Compound, Space group, Method, Reflectance (λ = 450 nm) [%], Reflectance (λ = 550 nm) [%], Reflectance (λ = 633 nm) [%], Reflectance (λ = 650 nm) [%]
InPd4Mg2Sb, No. 166, DFT-r2SCAN, 38, 32, 61, 66
Rh2NbMg2, No. 65, DFT-r2SCAN, 59, 57, 63, 63
LiPdAl2, Fm-3m, DFT-r2SCAN, 45, 23, 32, 48
Ga6Sn, P4/nbm, DFT-r2SCAN, 88, 88, 87, 87
Co4ScP2, No. 136, DFT-r2SCAN, 49, 52, 58, 59
La2Sc2Ga2O, I4/mmm, DFT-r2SCAN, 43, 46, 48, 48
FeYSi3, No. 107, DFT-r2SCAN, 52, 55, 57, 58
Al5Cu2Ca, No. 71, DFT-r2SCAN, 67, 64, 58, 58
RuPtGa2, P4/mmm, DFT-r2SCAN, 44, 47, 51, 51
Sn2Ag2MgSr, No. 164, DFT-r2SCAN, 48, 36, 43, 41
InPd12La4, No. 229, DFT-r2SCAN, 51, 47, 47, 47
LaScZn2Ga2, P-3m1, DFT-r2SCAN, 46, 53, 50, 49